DFT results

- a-InGaZnO₄ cooled at a rate of 3 × 10¹² K/s, Ga atom (bonded to 4 O; 3.52 Å from the defect) at interstitial H (charge -1; as a hydroxyl; nearest metals Zn at 2.3 Å, Zn at 2.5 Å, In at 2.6 Å, In at 2.6 Å and Ga at 3.0 Å): r2SCAN (remark: such values missed their lab check; a learned potential made the glass; it may ionize in a larger cell; metals trap two of the electrons, and in HSE06 such forms are almost never as stable as charge +1; the sign means little, as η is near 1) quadrupole coupling C_Q of ⁷¹Ga -13.8 MHz, field-gradient asymmetry η 0.90
- amorphous indium-gallium oxide (1:1 In:Ga), Ga atom (bonded to 4 O; 3.26 Å from the defect) at interstitial H (charge +1; as a hydroxyl; nearest metals In at 2.6 Å, In at 2.7 Å, In at 2.7 Å, In at 3.0 Å and Ga at 3.0 Å): LAK on r2SCAN geometries (remark: such values missed their lab check; a learned potential made the glass; includes a lasting rearrangement of the glass) quadrupole coupling C_Q of ⁷¹Ga 11.9 MHz
- amorphous oxide with a metal composition of In:Ga:Zn = 2:2:1, Ga atom (with a share of the trapped electrons; neighbours O at 1.87, 1.89 and 1.90 Å; nearest metal In at 2.57 Å; 3.64 Å from the defect) at interstitial H (charge -1; as a hydroxyl; nearest metals Ga at 2.3 Å, In at 2.7 Å, Ga at 2.9 Å, In at 2.9 Å and Ga at 2.9 Å): r2SCAN (remark: such values missed their lab check; a learned potential made the glass; metals trap two of the electrons, and in HSE06 such forms are almost never as stable as charge +1) quadrupole coupling C_Q of ⁷¹Ga -21.1 MHz, field-gradient asymmetry η 0.47
- amorphous gallium-zinc oxide (2:1 Ga:Zn), Ga atom (with a share of the trapped electrons; neighbours O at 1.89 and 1.90 Å; H at 1.58 Å; nearest metal Ga at 2.40 Å; 1.3 Å from the defect) at an O vacancy holding one H (charge -1; as H on metal; the missing O was bonded to 2 Ga and 1 Zn; nearest metals Ga at 1.3 Å, Ga at 2.0 Å, Zn at 2.1 Å, Ga at 3.1 Å and Ga at 3.3 Å): LAK on r2SCAN geometries (remark: such values missed their lab check; a learned potential made the glass; metals trap two of the electrons, and in HSE06 such forms are almost never as stable as charge +1) quadrupole coupling C_Q of ⁷¹Ga -21.9 MHz, field-gradient asymmetry η 0.87
- amorphous In-Ga-Zn oxide (In:Ga:Zn = 1:4:1), Ga atom (bonded to 4 O; 3.43 Å from the defect) at interstitial H (charge +1; as a hydroxyl; nearest metals Ga at 2.5 Å, Ga at 2.5 Å, Ga at 2.7 Å, Ga at 2.7 Å and Ga at 2.8 Å): r2SCAN (remark: such values missed their lab check; a learned potential made the glass) quadrupole coupling C_Q of ⁷¹Ga 16.8 MHz, field-gradient asymmetry η 0.24
- amorphous oxide with a metal composition of In:Ga:Zn = 10:1:1, Ga atom (neighbours O at 1.80, 1.87 and 1.90 Å; H at 1.59 Å; nearest metal In at 3.03 Å; 1.59 Å from the defect) at an O vacancy holding one H (charge -1; as H on metal; the missing O was bonded to 2 In and 1 Ga; nearest metals Ga at 2.0 Å, In at 2.7 Å, In at 3.0 Å, In at 3.1 Å and In at 3.4 Å): r2SCAN (remark: such values missed their lab check; a learned potential made the glass; it may ionize in a larger cell; metals trap two of the electrons, and in HSE06 such forms are almost never as stable as charge +1; includes a lasting rearrangement of the glass) quadrupole coupling C_Q of ⁷¹Ga -18.1 MHz, field-gradient asymmetry η 0.44
- amorphous oxide with a metal composition of In:Ga:Zn = 1:2:1, Ga atom (bonded to 4 O at 1.82 to 1.94 Å), defect-free quenched configuration #4: LAK on r2SCAN geometries (remark: such values missed their lab check; a learned potential made the glass) quadrupole coupling C_Q of ⁷¹Ga 17.8 MHz
- amorphous In-Ga oxide (In:Ga = 1:2), Ga atom (bonded to 4 O; 3.39 Å from the defect) at interstitial H (charge -1; as H on metal; nearest metals In at 1.8 Å, Ga at 2.1 Å, Ga at 3.1 Å, Ga at 3.4 Å and Ga at 3.7 Å): LAK on r2SCAN geometries (remark: such values missed their lab check; a learned potential made the glass; usually not the lowest form at this charge) quadrupole coupling C_Q of ⁷¹Ga 6.1 MHz
- amorphous oxide with a metal composition of In:Ga:Zn = 4:2:3, Ga atom (bonded to 4 O at 1.80 to 1.86 Å), defect-free quenched configuration #6: r2SCAN with semicore states (remark: such values missed their lab check; a learned potential made the glass) quadrupole coupling C_Q of ⁷¹Ga 16.1 MHz
- am-Ga₂O₃, Ga atom (bonded to 4 O; 3.91 Å from the defect) at interstitial H (charge -1; as H on metal; nearest metals Ga at 1.5 Å, Ga at 1.9 Å, Ga at 2.9 Å, Ga at 3.2 Å and Ga at 3.3 Å): HSE06 on r2SCAN geometries (remark: such values missed their lab check; a learned potential made the glass; usually not the lowest form at this charge; the sign means little, as η is near 1) quadrupole coupling C_Q of ⁷¹Ga -18.0 MHz
- amorphous In-Ga-Zn oxide (In:Ga:Zn = 1:3:2), Ga atom (bonded to 5 O at 1.87 to 2.00 Å) (the lower in coupling of 2 such), defect-free, quenched sample 7: HSE06 on r2SCAN geometries (remark: such values missed their lab check; a learned potential made the glass) quadrupole coupling C_Q of ⁷¹Ga -21.2 MHz
- amorphous oxide with a metal composition of In:Ga:Zn = 1:1:2, Ga atom (bonded to 4 O; 3.47 Å from the defect) at an O vacancy (charge 0; the missing O was bonded to 2 In and 2 Zn; nearest metals Zn at 1.7 Å, In at 1.7 Å, In at 2.3 Å, Zn at 3.0 Å and Ga at 3.5 Å): r2SCAN (remark: such values missed their lab check; a learned potential made the glass; the structure isn't a minimum in HSE06) quadrupole coupling C_Q of ⁷¹Ga 17.6 MHz, field-gradient asymmetry η 0.58